Computed values

4H-SiC(0001), with one H on each top Si atom, after adsorbing 4.1 HF per nm², 0.98 nm² cell by r2SCAN+rVV10 (remark: a rebuilt layer, which a real surface needn't reach; from a provisional projection; on the hexagonally stacked one of this polytype's two terraces) -> mean ICOHP of the intact Si–C back bonds before modification, for surface Si bonded to 1 H of the added atoms -7.09 eV, ⟨ICOHP⟩ of intact Si–C backbonds, after modification, surface Si with 1 added H -7.03 eV
initially clean diamond(100)-(2×1) with symmetric dimers after adsorption of 15.8 O atoms per nm², A = 1.01 nm² per surface cell by r2SCAN+rVV10 (remark: a rebuilt layer, which a real surface needn't reach; from a provisional projection; r2SCAN+rVV10's magnetism here may be an artefact) -> initial-state average ICOHP of the back bonds to C left unbroken, for surface C that gains 1 added O neighbors -10.91 eV, ⟨ICOHP⟩ of intact C–C backbonds, after modification, surface C with 1 added O -10.46 eV